DFT results

[TPSS] VFeNiPt [P4/mmm], 1 + 1 superlattice (remark: doubtful): computed band gap = 0.0 eV
[HSE12] Po2Bi2S, sheet, two layers, turned 180°, Po over Po: ionization energy = 5.2 eV
[DFT-PBEsol] NdCo2In [Pmma]: lattice constant a = 5.019 Å, lattice constant b = 4.007 Å, lattice constant c = 7.055 Å, density = 8.822 g/cm³, mean distance to the nearest neighbour = 2.521 Å, mean distance from In to its 4 nearest neighbours = 2.704 Å
[SevenNet-0 (machine-learned potential)] V-Cr-Au compound V3Cr3Au2 [R32], 1 + 1 superlattice: shear modulus (Hill average) = 42.08 GPa, Young's modulus (Hill average) = 117.2 GPa, highest zone-centre vibration of the computed cell = 213.4 cm⁻¹, Poisson's ratio (Hill average) = 0.393, longitudinal speed of sound in a polycrystal = 4.789 km/s, transverse speed of sound in a polycrystal = 2.010 km/s